Calculated properties

r²SCAN run on monoclinic LuWO4 (lutetium tungsten oxide) in P2/c, #13, under 20 GPa pressure finished: V/N = 10.7 Å^3/atom
PET-MAD-S 1.6 (machine-learned potential) run on tetragonal PtAg2 intermetallic in I4/mmm, #139 finished: V/N = 16.6 Å^3/atom
vdW-DF3-opt2 run on tetragonal WMoGa intermetallic in I4mm, #107, lattice fixed to that of TaMoGa finished: D(E) averaged from about 0.2 eV below to about 0.2 eV above E_F = 0.863 states/eV per atom, average v_F = 3.456 10⁵ m/s
GGA-PBEsol run on NaCu2Ag3Cl6 in C2 finished: V/N = 23.3 Å^3/atom
PET-OMat-S (machine-learned potential) run on AlVCl6 in R-3 finished: VRH shear modulus G = 28.81 GPa, aggregate Young's modulus Y (VRH) = 66.76 GPa, maximum zone-centre vibrational frequency of the computational cell = 315.4 cm^-1, E_mix (ref. VCl3 and AlCl3, both R-3c) = 13.96 meV/atom, Hill-averaged Poisson ratio = 0.159, speed of sound (longitudinal, polycrystalline) = 5.028 km s⁻¹
GGA-PBEsol run on tetragonal SrCuCl4 (strontium copper chloride) in I4/mcm, #140 (remark: not the ground state) finished: lowest Γ-point phonon frequency excluding acoustic modes (imaginary reported as negative) = 47.74 cm^-1
HSE run on Ag2CdGeSe3Te in Cm, +0.8% biaxial strain in the (010) plane finished: calculated electronic band gap = 0.67 eV
DFT-LDA run on rhombohedral In3AlAs3Bi in R3m, #160 finished: V/N = 28.3 Å^3/atom
HSE run on orthorhombic InAl2BP4 in Amm2, #38 (remark: doubtful: it includes the strain energy of another functional's geometry) finished: enthalpy of formation = -0.30 eV atom⁻¹
MACE-MPA-0 (machine-learned potential) run on CdMg4O5 in I-4m2 finished: enthalpy of formation = -2.41 eV atom⁻¹
PET-OMAD-S (machine-learned potential) run on monoclinic Ge3C in C2/m, #12 (remark: without LO-TO splitting) finished: ω_max(Γ) = 632 cm^-1
PET-OMAD-S (machine-learned potential) run on KCdBiCl6 in P312 finished: lowest Γ-point phonon frequency excluding acoustic modes (imaginary reported as negative) = 33.25 cm^-1
HISS run on hexagonal Ta4InGeN2 in P-6m2, #187 finished: D(E) averaged from about 0.2 eV below to about 0.2 eV above E_F = 0.325 states/eV per atom
HSE run on monoclinic Cu2In intermetallic in C2/c, #15, +2.4% (010) biaxial strain, out-of-plane dimension fixed finished: calculated electronic band gap = 0.00 eV
GGA-PBEsol run on rhombohedral Pb3HgSTe3 in R3m, #160 finished: lowest Γ-point phonon frequency excluding acoustic modes (imaginary reported as negative) = 37.57 cm^-1
PBEsol+D3(BJ) run on tetragonal Cs2HgTe2 (cesium mercury telluride) in I4/mmm, #139 finished: enthalpy of formation = -0.66 eV atom⁻¹